Relaxed structures from a DFT study of W on Si's site at the Si core of the basal 30° Shockley partial in SiC (P63mc)

They can include metastable forms and reference structures, such as a clean host or a free molecule. Learned potentials proposed many of the starting structures, and made any amorphous part.

The defect in the dipole's cell (C448Si447W, charge -2, net moment 0.2 μB), relaxed in r2SCAN:
896
Lattice="19.1785 -20.1684 -0.681 18.2296 20.1684 0.7312 0 0 12.3107" pbc="T T T"
Si 11.867 0.267 0.043
C 24.377 -2.805 0.147
Si 20.807 -2.2 0.124
C 15.392 -0.33 0.084
C 17.272 -17.956 0.198
Si 20.836 -17.332 0.198
C 20.889 -5.354 0.234
Si 19.1 -4.729 0.224
C 19.042 -2.834 0.153
Si 15.488 -2.219 0.191
Si 26.143 -2.139 0.155
C 15.554 -15.433 0.294
C 20.89 -15.441 0.253
Si 19.115 -14.811 0.266
C 19.144 -12.913 0.297
C 24.504 -12.925 0.317
Si 15.587 -12.291 0.332
Si 20.927 -12.291 0.296
C 15.592 -10.404 0.328
C 20.931 -10.398 0.302
Si 17.369 -9.773 0.303
Si 22.713 -9.763 0.32
C 17.36 -7.879 0.282
C 22.702 -7.862 0.309
Si 15.581 -7.262 0.298
Si 20.916 -7.244 0.278
C 15.559 -5.376 0.269
C 26.258 -5.325 0.33
Si 13.78 -4.756 0.31
Si 24.46 -4.699 0.258
C 13.739 -2.863 0.274
Si 10.249 -2.316 0.335
C 13.808 -12.904 0.371
C 10.257 -10.393 0.43
C 26.288 -10.402 0.38
Si 12.037 -9.777 0.378
Si 28.07 -9.762 0.448
C 12.032 -7.894 0.357
Si 10.253 -7.287 0.418
Si 26.275 -7.217 0.375
C 10.249 -5.414 0.421
C 28.063 -7.85 0.471
Si 8.479 -4.785 0.495
Si 29.919 -4.725 0.49
C 8.487 -2.907 0.534
C 29.996 -2.875 0.479
C 31.696 -5.37 0.595
Si 5 -2.219 0.649
Si 8.665 0.251 0.589
C 3.224 -2.846 0.666
Si 31.761 -2.189 0.686
C 5.076 -0.327 0.746
Si 3.327 0.315 0.776
Si 35.423 0.322 0.845
C 31.88 -0.303 0.854
C 3.428 2.203 0.873
Si 7.05 2.789 0.935
Si 30.124 0.307 0.971
C 8.848 2.117 0.985
C 30.204 2.236 1.039
Si 33.74 2.844 0.971
C 7.092 4.687 0.996
Si 5.304 5.338 0.966
Si 7.113 7.863 1.041
Si 10.697 5.299 1.121
Si 32.019 5.37 1.078
C 10.691 7.214 1.124
Si 28.483 2.955 1.154
C 28.49 4.82 1.17
Si 26.713 5.413 1.244
C 26.709 7.294 1.234
Si 12.472 7.856 1.205
Si 28.49 7.9 1.177
C 12.466 9.756 1.215
Si 24.928 10.397 1.229
C 24.93 12.279 1.223
Si 12.481 12.919 1.247
C 24.992 2.254 1.316
Si 12.522 2.788 1.35
C 12.497 4.685 1.256
C 23.18 4.753 1.322
Si 16.077 5.35 1.325
Si 21.405 5.371 1.342
C 16.053 7.245 1.282
C 21.384 7.264 1.309
Si 17.829 7.876 1.303
Si 23.155 7.894 1.285
C 17.82 9.764 1.292
C 23.151 9.775 1.266
Si 14.252 10.389 1.26
Si 19.598 10.399 1.292
C 14.261 12.284 1.281
C 19.607 12.291 1.299
Si 17.83 12.916 1.308
Si 23.16 12.908 1.269
C 17.859 14.803 1.34
C 23.177 14.79 1.3
Si 16.085 15.438 1.342
Si 21.412 15.431 1.337
Si 25.07 0.353 1.433
C 14.339 2.191 1.418
C 19.703 2.216 1.425
Si 17.916 2.837 1.424
Si 23.223 2.863 1.37
C 17.865 4.726 1.356
C 16.142 17.332 1.405
Si 17.927 17.965 1.42
C 23.334 -0.297 1.52
Si 19.803 0.32 1.53
C 18.007 19.859 1.498
C 18.055 -0.321 1.571
Si 14.45 0.299 1.597
C 19.934 -17.958 1.723
Si 18.168 -17.329 1.745
C 16.388 -2.846 1.73
C 21.712 -2.822 1.687
C 26.974 -2.797 1.733
Si 18.144 -2.21 1.682
Si 23.484 -2.184 1.674
C 12.661 -0.351 1.691
C 18.218 -15.438 1.8
Si 16.448 -14.808 1.832
Si 21.794 -14.816 1.801
C 21.821 -12.916 1.833
Si 18.254 -12.292 1.84
C 18.26 -10.401 1.841
Si 20.039 -9.768 1.838
C 14.693 -7.881 1.846
C 20.028 -7.872 1.82
Si 18.246 -7.253 1.814
C 18.221 -5.365 1.776
C 23.572 -5.334 1.807
Si 16.438 -4.74 1.79
Si 21.776 -4.717 1.767
Si 12.826 -2.233 1.805
C 16.474 -12.913 1.862
Si 12.926 -12.279 1.92
Si 23.608 -12.294 1.853
C 12.928 -10.399 1.909
C 23.609 -10.396 1.866
Si 14.703 -9.774 1.869
Si 25.392 -9.758 1.909
C 25.383 -7.85 1.911
Si 12.913 -7.268 1.883
Si 23.595 -7.229 1.852
C 12.893 -5.38 1.866
Si 11.113 -4.758 1.942
Si 27.141 -4.657 1.887
C 11.066 -2.832 1.949
Si 9.365 -9.777 1.977
C 9.363 -7.9 1.962
Si 7.59 -7.277 2.022
Si 28.964 -7.195 2.025
C 7.599 -5.402 2.044
C 28.977 -5.268 2.025
Si 5.839 -4.75 2.104
Si 7.665 -2.257 2.115
Si 32.583 -4.72 2.165
C 5.878 -2.857 2.162
C 32.641 -2.823 2.236
W 28.956 -2.367 2.18
Si 2.351 -2.207 2.216
C 7.827 -0.367 2.192
Si 34.436 -2.2 2.271
C 2.423 -0.313 2.293
Si 0.669 0.321 2.319
Si 6.025 0.291 2.274
C 34.528 -0.305 2.374
Si 32.765 0.332 2.417
Si 27.657 0.52 2.375
C 6.127 2.176 2.442
Si 4.344 2.821 2.429
C 29.297 -0.273 2.542
C 32.848 2.222 2.505
C 4.396 4.715 2.489
Si 9.78 2.73 2.615
Si 31.092 2.857 2.577
C 9.792 4.648 2.624
C 31.127 4.751 2.623
Si 8 5.312 2.559
C 8.01 7.225 2.585
C 27.613 2.362 2.714
Si 29.372 5.412 2.7
C 29.378 7.294 2.708
Si 9.793 7.854 2.652
C 9.788 9.759 2.676
Si 11.568 10.401 2.744
Si 25.854 2.912 2.826
C 25.825 4.79 2.801
Si 13.394 5.331 2.797
Si 24.056 5.394 2.845
C 13.376 7.232 2.759
C 18.722 7.254 2.849
C 24.043 7.281 2.822
Si 15.155 7.866 2.81
Si 20.494 7.883 2.846
Si 25.819 7.9 2.779
C 15.146 9.757 2.806
C 20.487 9.769 2.829
C 25.816 9.775 2.76
Si 16.927 10.395 2.828
Si 22.264 10.401 2.81
C 11.568 12.309 2.771
C 16.936 12.29 2.842
C 22.27 12.289 2.811
Si 15.156 12.917 2.831
Si 20.497 12.915 2.839
C 11.607 2.137 2.891
C 22.353 2.23 2.929
Si 15.237 2.825 2.946
C 15.191 4.714 2.865
C 20.526 4.736 2.892
Si 18.745 5.36 2.888
C 15.185 14.807 2.865
C 20.521 14.8 2.87
Si 18.753 15.436 2.889
C 18.802 17.329 2.948
C 26.035 -0.244 2.983
Si 22.443 0.334 3.042
C 17.035 2.206 2.972
Si 20.576 2.846 2.95
C 15.401 -0.334 3.128
C 20.693 -0.311 3.089
Si 17.147 0.311 3.085
C 19.041 -2.834 3.235
Si 20.806 -2.199 3.208
Si 26.19 -2.114 3.246
C 17.273 -17.955 3.276
Si 20.837 -17.333 3.273
C 20.89 -15.441 3.33
Si 19.115 -14.811 3.343
C 15.56 -5.376 3.344
C 20.889 -5.353 3.315
Si 19.1 -4.729 3.304
Si 24.468 -4.689 3.346
C 13.74 -2.867 3.331
C 24.404 -2.789 3.262
Si 15.488 -2.222 3.256
Si 11.79 0.257 3.292
C 15.555 -15.432 3.371
C 13.809 -12.903 3.449
C 19.144 -12.913 3.375
C 24.502 -12.922 3.394
Si 15.587 -12.291 3.408
Si 20.927 -12.291 3.373
C 15.593 -10.404 3.402
C 20.932 -10.398 3.38
Si 17.369 -9.773 3.38
Si 22.713 -9.763 3.398
C 12.033 -7.894 3.434
C 17.36 -7.88 3.358
C 22.702 -7.862 3.388
Si 15.581 -7.262 3.375
Si 20.916 -7.244 3.357
C 26.267 -5.308 3.427
Si 13.781 -4.758 3.383
C 10.257 -10.391 3.508
C 26.289 -10.399 3.458
Si 12.037 -9.777 3.454
Si 28.072 -9.758 3.522
C 28.066 -7.843 3.544
Si 10.253 -7.288 3.486
Si 26.278 -7.208 3.461
C 10.247 -5.417 3.491
Si 8.476 -4.791 3.583
Si 29.906 -4.659 3.64
C 8.475 -2.917 3.644
Si 10.228 -2.315 3.595
C 31.684 -5.353 3.679
C 3.224 -2.845 3.737
Si 5.001 -2.219 3.718
Si 31.803 -2.164 3.819
C 5.085 -0.326 3.789
Si 3.33 0.315 3.834
Si 8.592 0.265 3.837
C 30.067 -2.813 3.858
Si 35.428 0.323 3.923
C 3.43 2.203 3.948
C 31.89 -0.275 3.963
Si 30.119 0.371 4.044
Si 7.035 2.805 4.02
Si 33.742 2.846 4.048
Si 5.301 5.344 4.044
C 8.813 2.14 4.082
C 30.214 2.258 4.134
C 7.084 4.698 4.075
Si 7.113 7.864 4.118
C 10.217 -0.506 4.157
Si 28.477 2.922 4.234
Si 10.698 5.3 4.195
Si 32.02 5.372 4.155
C 10.692 7.215 4.199
C 12.503 4.69 4.327
C 28.486 4.802 4.251
Si 26.714 5.411 4.321
C 26.71 7.293 4.312
Si 12.473 7.856 4.282
Si 28.489 7.903 4.254
C 12.466 9.756 4.291
C 23.151 9.775 4.343
Si 14.25 10.392 4.338
Si 24.928 10.398 4.305
C 24.931 12.28 4.3
Si 12.476 12.932 4.325
Si 23.16 12.909 4.345
C 24.995 2.262 4.392
Si 12.535 2.798 4.421
Si 23.224 2.864 4.446
C 17.863 4.725 4.435
C 23.181 4.754 4.399
Si 16.075 5.348 4.404
Si 21.405 5.372 4.419
C 16.053 7.245 4.361
C 21.384 7.264 4.387
Si 17.828 7.876 4.381
Si 23.155 7.895 4.362
C 17.82 9.764 4.369
Si 19.598 10.399 4.37
C 14.257 12.289 4.359
C 19.607 12.291 4.377
Si 17.83 12.916 4.386
C 17.859 14.804 4.419
C 23.177 14.791 4.373
Si 16.086 15.439 4.419
Si 21.412 15.432 4.412
Si 25.11 0.368 4.493
C 14.355 2.192 4.49
C 19.7 2.216 4.504
Si 17.913 2.835 4.502
C 16.143 17.334 4.484
Si 17.928 17.965 4.498
C 23.354 -0.286 4.585
Si 19.793 0.32 4.611
C 18.01 19.859 4.578
C 12.846 -0.367 4.748
C 18.036 -0.32 4.652
Si 14.534 0.298 4.659
C 19.937 -17.959 4.801
Si 18.169 -17.33 4.823
Si 21.778 -4.716 4.846
C 16.377 -2.843 4.809
C 21.716 -2.82 4.768
Si 18.137 -2.209 4.761
Si 23.487 -2.173 4.758
C 18.218 -15.439 4.878
Si 16.448 -14.808 4.91
Si 21.791 -14.812 4.879
C 16.473 -12.912 4.94
C 21.82 -12.913 4.911
Si 18.254 -12.292 4.918
Si 23.608 -12.293 4.931
C 18.259 -10.401 4.919
C 23.609 -10.396 4.944
Si 14.707 -9.779 4.947
Si 20.038 -9.769 4.915
C 14.704 -7.894 4.924
C 20.026 -7.872 4.898
Si 18.244 -7.253 4.892
Si 23.595 -7.229 4.93
C 12.926 -5.419 4.943
C 18.217 -5.364 4.854
C 23.573 -5.335 4.886
Si 16.433 -4.738 4.868
C 27.213 -2.719 4.864
Si 12.871 -2.26 4.879
Si 12.927 -12.277 4.997
C 12.929 -10.397 4.987
Si 25.393 -9.758 4.987
C 9.365 -7.892 5.041
C 25.384 -7.849 4.99
Si 12.929 -7.288 4.961
Si 11.153 -4.838 5.016
Si 27.2 -4.642 4.95
C 11.166 -3.008 5.018
Si 9.367 -9.773 5.055
Si 7.589 -7.279 5.101
Si 28.965 -7.213 5.105
C 7.591 -5.406 5.124
C 28.975 -5.318 5.123
Si 5.83 -4.756 5.183
Si 32.593 -4.716 5.239
C 5.846 -2.87 5.241
Si 7.602 -2.249 5.197
C 32.684 -2.825 5.336
Si 2.358 -2.207 5.294
Si 29.061 -2.127 5.261
C 7.615 -0.357 5.292
Si 34.458 -2.198 5.362
C 2.442 -0.313 5.37
Si 0.678 0.32 5.396
Si 5.929 0.306 5.365
C 34.544 -0.303 5.455
Si 32.79 0.339 5.49
C 6.103 2.19 5.522
Si 4.334 2.833 5.509
C 29.179 -0.25 5.559
C 32.856 2.228 5.589
C 4.39 4.722 5.567
Si 8.002 5.312 5.635
Si 9.798 2.744 5.683
Si 31.102 2.871 5.657
C 9.798 4.655 5.701
C 31.131 4.759 5.704
C 8.01 7.224 5.663
Si 9.793 7.854 5.729
C 27.592 2.374 5.788
Si 29.374 5.417 5.77
C 13.375 7.23 5.838
C 29.379 7.296 5.783
C 9.788 9.76 5.752
C 25.817 9.778 5.837
Si 11.57 10.399 5.82
C 11.57 12.303 5.847
C 10.243 -0.515 5.896
Si 25.838 2.926 5.902
C 15.189 4.713 5.946
C 25.822 4.797 5.88
Si 13.392 5.328 5.878
Si 24.053 5.398 5.923
C 18.722 7.255 5.927
C 24.043 7.283 5.899
Si 15.154 7.867 5.887
Si 20.495 7.884 5.923
Si 25.82 7.901 5.856
C 15.145 9.758 5.883
C 20.488 9.769 5.907
Si 16.927 10.395 5.906
Si 22.264 10.402 5.887
C 16.936 12.289 5.92
C 22.271 12.291 5.888
Si 15.156 12.918 5.908
Si 20.498 12.916 5.916
C 15.189 14.806 5.944
C 20.523 14.801 5.948
C 25.948 -0.279 6.042
C 11.637 2.155 5.95
C 22.356 2.231 6.006
Si 15.233 2.824 6.027
Si 20.577 2.847 6.027
C 20.527 4.736 5.969
Si 18.746 5.36 5.965
Si 18.754 15.437 5.967
C 18.806 17.331 6.026
Si 22.453 0.336 6.11
C 17.032 2.207 6.054
C 15.391 -0.33 6.239
C 20.7 -0.31 6.162
Si 11.867 0.267 6.199
Si 17.141 0.312 6.183
Si 27.596 0.555 6.153
C 19.042 -2.834 6.311
C 24.43 -2.797 6.326
Si 15.486 -2.219 6.346
Si 20.807 -2.199 6.284
Si 26.216 -2.131 6.328
C 17.275 -17.955 6.356
Si 20.836 -17.332 6.354
C 20.89 -15.441 6.408
Si 19.115 -14.811 6.422
C 17.359 -7.88 6.437
Si 20.915 -7.245 6.434
C 15.558 -5.376 6.425
C 20.889 -5.354 6.391
Si 19.1 -4.729 6.381
Si 24.474 -4.694 6.419
C 13.738 -2.863 6.429
C 15.555 -15.432 6.452
C 13.808 -12.901 6.528
C 19.143 -12.913 6.453
C 24.504 -12.926 6.472
Si 15.587 -12.29 6.487
Si 20.927 -12.291 6.451
C 15.592 -10.403 6.483
C 20.931 -10.398 6.457
C 26.288 -10.403 6.535
Si 12.037 -9.777 6.534
Si 17.369 -9.773 6.459
Si 22.713 -9.763 6.476
C 12.033 -7.893 6.512
C 22.701 -7.862 6.465
Si 15.581 -7.262 6.453
Si 26.284 -7.204 6.536
C 26.282 -5.293 6.494
Si 13.779 -4.756 6.465
Si 10.248 -2.316 6.49
C 10.258 -10.392 6.585
Si 28.07 -9.763 6.6
C 28.065 -7.854 6.623
Si 10.253 -7.287 6.573
C 10.249 -5.414 6.576
Si 8.479 -4.785 6.65
Si 29.897 -4.69 6.695
C 8.487 -2.907 6.689
Si 8.665 0.251 6.744
C 31.678 -5.346 6.752
C 3.225 -2.845 6.821
C 29.952 -2.798 6.796
Si 5 -2.22 6.804
Si 31.768 -2.189 6.862
C 5.076 -0.327 6.901
Si 3.327 0.316 6.932
C 31.89 -0.293 7.011
Si 35.43 0.324 7.004
C 3.428 2.204 7.029
Si 30.152 0.349 7.091
C 8.848 2.117 7.141
Si 7.05 2.789 7.09
Si 33.744 2.847 7.13
Si 5.304 5.338 7.121
C 30.207 2.248 7.198
C 7.092 4.687 7.151
Si 32.021 5.375 7.236
Si 7.113 7.862 7.196
Si 28.483 2.969 7.308
C 28.491 4.828 7.326
Si 10.697 5.299 7.276
C 10.691 7.214 7.278
Si 28.49 7.901 7.332
C 12.497 4.685 7.411
Si 26.712 5.417 7.399
C 16.053 7.246 7.438
C 26.709 7.297 7.39
Si 12.472 7.856 7.36
Si 23.155 7.895 7.44
C 12.466 9.755 7.368
C 17.82 9.764 7.447
C 23.151 9.775 7.421
Si 14.249 10.393 7.415
Si 19.598 10.399 7.447
Si 24.928 10.397 7.384
C 14.255 12.292 7.436
C 24.93 12.279 7.378
Si 12.473 12.93 7.401
Si 23.16 12.908 7.425
C 24.995 2.253 7.472
Si 12.522 2.788 7.505
Si 23.223 2.864 7.526
C 17.864 4.726 7.512
C 23.181 4.753 7.478
Si 16.076 5.35 7.481
Si 21.405 5.371 7.497
C 21.384 7.264 7.465
Si 17.829 7.876 7.459
C 19.607 12.291 7.455
Si 17.83 12.916 7.463
C 17.86 14.803 7.497
C 23.177 14.79 7.455
Si 16.088 15.44 7.498
Si 21.413 15.431 7.492
Si 25.073 0.351 7.588
C 14.339 2.191 7.573
C 19.702 2.217 7.58
Si 17.915 2.837 7.579
C 16.154 17.333 7.57
Si 17.934 17.966 7.58
C 18.053 -0.321 7.726
C 23.338 -0.296 7.675
Si 19.801 0.321 7.685
C 18.012 19.86 7.657
C 21.722 -2.822 7.841
Si 18.142 -2.21 7.837
Si 23.499 -2.182 7.832
C 12.661 -0.351 7.847
Si 14.449 0.299 7.752
C 19.935 -17.958 7.88
Si 18.17 -17.329 7.902
C 18.219 -5.366 7.931
Si 16.437 -4.74 7.945
Si 21.778 -4.718 7.921
C 16.386 -2.846 7.884
C 18.218 -15.438 7.956
Si 16.449 -14.808 7.989
Si 21.794 -14.817 7.956
C 16.474 -12.912 8.018
C 21.821 -12.916 7.988
Si 18.254 -12.292 7.996
Si 23.608 -12.294 8.008
C 18.259 -10.402 7.997
C 23.609 -10.397 8.021
Si 14.702 -9.773 8.025
Si 20.038 -9.769 7.993
C 14.693 -7.881 8.002
C 20.026 -7.873 7.975
Si 12.912 -7.268 8.039
Si 18.245 -7.254 7.969
Si 23.595 -7.23 8.007
C 12.892 -5.38 8.021
C 23.576 -5.335 7.96
Si 27.189 -4.652 8.043
C 27.205 -2.719 7.955
Si 12.826 -2.233 7.961
Si 12.926 -12.278 8.076
C 12.927 -10.398 8.065
Si 9.366 -9.777 8.132
Si 25.393 -9.758 8.063
C 9.363 -7.9 8.117
C 25.385 -7.848 8.063
Si 11.112 -4.758 8.098
C 11.066 -2.832 8.104
Si 7.59 -7.277 8.177
Si 28.962 -7.221 8.181
C 7.599 -5.402 8.2
C 28.973 -5.32 8.196
Si 5.84 -4.75 8.26
Si 32.585 -4.718 8.318
C 5.878 -2.857 8.317
Si 7.665 -2.257 8.271
Si 29.056 -2.155 8.308
C 7.827 -0.367 8.348
C 32.645 -2.825 8.397
Si 2.354 -2.207 8.373
Si 34.442 -2.2 8.432
C 2.425 -0.313 8.45
Si 6.025 0.291 8.43
C 34.528 -0.305 8.531
Si 0.672 0.322 8.476
Si 27.633 0.549 8.512
C 29.273 -0.288 8.631
Si 32.767 0.329 8.574
C 6.127 2.176 8.597
Si 4.344 2.821 8.585
C 4.396 4.714 8.644
C 32.849 2.22 8.664
Si 31.095 2.861 8.738
Si 8 5.311 8.714
C 8.01 7.223 8.74
Si 9.78 2.73 8.77
C 9.792 4.648 8.779
C 31.128 4.752 8.781
Si 9.793 7.852 8.806
C 9.788 9.756 8.829
C 27.617 2.369 8.87
Si 29.372 5.413 8.859
C 13.376 7.232 8.914
C 29.378 7.294 8.865
Si 25.82 7.9 8.935
C 25.816 9.776 8.915
Si 11.569 10.396 8.898
C 11.569 12.302 8.924
C 11.607 2.137 9.046
Si 25.851 2.917 8.982
C 15.19 4.714 9.02
C 20.526 4.736 9.048
C 25.827 4.792 8.956
Si 13.394 5.331 8.952
Si 18.745 5.36 9.043
Si 24.055 5.395 9.001
C 18.722 7.254 9.004
C 24.044 7.281 8.977
Si 15.154 7.867 8.964
Si 20.495 7.883 9.001
C 15.145 9.759 8.96
C 20.488 9.769 8.985
Si 16.927 10.395 8.983
Si 22.264 10.401 8.965
C 16.935 12.29 8.997
C 22.27 12.289 8.966
Si 15.154 12.918 8.985
Si 20.498 12.915 8.994
C 15.184 14.808 9.02
C 20.522 14.8 9.026
Si 18.755 15.436 9.045
C 26.045 -0.248 9.141
C 17.035 2.206 9.127
C 22.352 2.23 9.083
Si 15.237 2.825 9.101
Si 20.575 2.847 9.105
C 18.808 17.329 9.106
C 20.691 -0.311 9.241
Si 17.146 0.311 9.24
Si 22.441 0.334 9.195
C 15.4 -0.334 9.284
C 17.273 -17.956 9.432
Si 20.838 -17.333 9.429
C 19.039 -2.834 9.387
C 24.436 -2.789 9.402
Si 15.487 -2.222 9.411
Si 20.803 -2.2 9.358
Si 26.23 -2.122 9.421
Si 11.79 0.257 9.447
C 15.555 -15.434 9.527
C 20.891 -15.441 9.486
Si 19.116 -14.811 9.499
C 19.144 -12.913 9.53
C 24.501 -12.924 9.549
Si 20.927 -12.291 9.528
C 20.931 -10.399 9.535
Si 17.369 -9.774 9.536
C 17.359 -7.88 9.514
C 22.7 -7.865 9.541
Si 15.581 -7.262 9.53
Si 20.915 -7.246 9.511
C 15.559 -5.377 9.499
C 20.888 -5.355 9.466
Si 13.78 -4.758 9.538
Si 19.099 -4.73 9.457
Si 24.473 -4.692 9.497
C 13.739 -2.868 9.486
C 13.809 -12.904 9.605
Si 15.587 -12.291 9.563
C 15.592 -10.404 9.558
C 26.287 -10.406 9.611
Si 12.037 -9.777 9.61
Si 22.713 -9.764 9.553
C 12.033 -7.894 9.589
Si 10.253 -7.288 9.641
Si 26.28 -7.211 9.612
C 10.248 -5.417 9.646
C 26.275 -5.302 9.573
C 10.257 -10.391 9.663
Si 28.069 -9.768 9.677
C 28.062 -7.862 9.698
Si 8.476 -4.791 9.739
C 31.675 -5.35 9.83
Si 29.89 -4.7 9.769
C 8.475 -2.917 9.799
C 29.934 -2.809 9.835
Si 10.228 -2.315 9.751
C 3.226 -2.845 9.894
Si 5.002 -2.219 9.874
Si 31.75 -2.191 9.942
C 5.085 -0.326 9.945
Si 3.331 0.315 9.99
Si 8.593 0.265 9.993
C 31.862 -0.296 10.103
Si 35.426 0.323 10.08
C 3.431 2.203 10.103
Si 30.102 0.351 10.186
C 8.813 2.14 10.237
Si 7.035 2.805 10.176
Si 33.741 2.844 10.206
C 7.084 4.697 10.23
Si 5.3 5.342 10.199
C 10.218 -0.506 10.312
C 30.206 2.24 10.278
Si 32.02 5.371 10.313
Si 7.112 7.86 10.273
Si 28.474 2.918 10.399
C 28.486 4.798 10.408
Si 10.698 5.299 10.35
C 10.692 7.214 10.355
Si 12.473 7.855 10.437
Si 28.489 7.902 10.411
C 12.466 9.754 10.446
C 24.993 2.265 10.543
C 12.503 4.69 10.482
Si 26.714 5.41 10.478
C 16.052 7.244 10.515
C 21.384 7.264 10.542
C 26.71 7.293 10.468
Si 17.828 7.875 10.536
Si 23.155 7.895 10.518
C 17.82 9.764 10.524
C 23.151 9.775 10.499
Si 14.249 10.392 10.493
Si 19.598 10.398 10.525
Si 24.928 10.398 10.461
C 14.255 12.291 10.514
C 19.607 12.291 10.532
C 24.931 12.28 10.455
Si 12.472 12.926 10.48
Si 17.831 12.915 10.541
Si 23.161 12.909 10.5
C 23.177 14.791 10.529
Si 25.106 0.373 10.648
C 14.355 2.192 10.646
Si 12.535 2.798 10.576
Si 23.223 2.865 10.6
C 17.863 4.725 10.59
C 23.18 4.754 10.554
Si 16.075 5.348 10.559
Si 21.405 5.372 10.574
C 17.86 14.803 10.573
Si 16.088 15.439 10.574
Si 21.413 15.432 10.568
C 16.148 17.332 10.638
C 23.351 -0.289 10.732
C 19.7 2.215 10.659
Si 17.913 2.835 10.657
Si 17.931 17.965 10.654
C 18.009 19.859 10.734
C 18.036 -0.32 10.806
Si 14.534 0.298 10.815
Si 19.793 0.319 10.764
C 21.711 -2.821 10.909
Si 18.137 -2.209 10.914
Si 23.48 -2.178 10.896
C 12.846 -0.367 10.903
C 19.937 -17.959 10.956
Si 18.169 -17.33 10.979
C 18.218 -15.439 11.033
Si 21.791 -14.813 11.035
Si 18.244 -7.254 11.047
C 18.217 -5.364 11.009
C 23.569 -5.34 11.031
Si 16.433 -4.738 11.023
Si 21.776 -4.718 10.995
C 16.377 -2.843 10.963
C 27.181 -2.734 11.032
Si 12.871 -2.26 11.035
Si 16.448 -14.808 11.066
C 16.473 -12.912 11.095
C 21.819 -12.914 11.067
Si 18.254 -12.292 11.074
Si 23.607 -12.295 11.086
C 12.928 -10.398 11.143
C 18.259 -10.402 11.074
C 23.608 -10.398 11.099
Si 14.707 -9.779 11.102
Si 20.038 -9.769 11.07
Si 25.392 -9.762 11.139
C 14.704 -7.894 11.079
C 20.026 -7.872 11.053
C 25.381 -7.856 11.138
Si 12.929 -7.288 11.116
Si 23.594 -7.233 11.081
C 12.926 -5.419 11.099
Si 27.18 -4.662 11.124
Si 12.926 -12.278 11.153
Si 9.367 -9.773 11.21
C 9.365 -7.892 11.196
Si 11.153 -4.838 11.172
C 11.166 -3.009 11.174
Si 7.589 -7.279 11.256
Si 28.959 -7.23 11.254
C 7.591 -5.406 11.28
C 28.962 -5.341 11.257
Si 5.83 -4.756 11.338
Si 32.593 -4.725 11.393
C 5.846 -2.87 11.397
Si 2.359 -2.207 11.45
Si 7.602 -2.249 11.352
Si 29.021 -2.144 11.36
C 7.616 -0.357 11.448
C 32.661 -2.834 11.46
Si 34.444 -2.201 11.502
C 2.442 -0.313 11.525
Si 5.929 0.306 11.521
C 34.53 -0.307 11.604
Si 0.678 0.32 11.552
Si 32.77 0.328 11.644
C 29.166 -0.271 11.691
C 6.103 2.19 11.678
C 32.85 2.219 11.74
Si 4.334 2.833 11.664
C 4.39 4.722 11.723
Si 9.798 2.743 11.838
Si 31.094 2.856 11.814
Si 8.002 5.312 11.791
C 8.01 7.223 11.819
C 27.589 2.356 11.946
C 9.798 4.655 11.856
C 31.128 4.75 11.856
Si 29.373 5.413 11.928
C 29.379 7.294 11.938
Si 9.793 7.852 11.885
C 9.787 9.757 11.909
C 25.822 4.794 12.035
Si 13.392 5.328 12.034
C 13.375 7.23 11.994
Si 15.154 7.865 12.042
Si 25.82 7.9 12.012
C 15.146 9.757 12.037
C 25.817 9.777 11.993
Si 11.57 10.395 11.975
Si 22.264 10.402 12.043
C 11.569 12.298 12.002
C 22.271 12.29 12.043
C 10.244 -0.515 12.052
C 11.638 2.155 12.106
Si 25.84 2.92 12.058
C 15.189 4.713 12.101
C 20.527 4.735 12.125
Si 18.746 5.36 12.121
Si 24.053 5.396 12.079
C 18.722 7.254 12.082
C 24.043 7.282 12.055
Si 20.495 7.884 12.079
C 20.488 9.769 12.062
Si 16.927 10.394 12.061
C 16.936 12.288 12.074
Si 15.157 12.915 12.064
Si 20.498 12.915 12.072
C 15.189 14.803 12.095
C 20.523 14.801 12.103
Si 18.754 15.437 12.122
C 25.931 -0.275 12.191
C 17.033 2.206 12.209
C 22.356 2.23 12.16
Si 15.234 2.824 12.182
Si 20.577 2.846 12.182
C 18.806 17.33 12.182
C 20.7 -0.311 12.315
Si 17.142 0.311 12.338
Si 22.453 0.334 12.263
Si 27.595 0.528 12.327
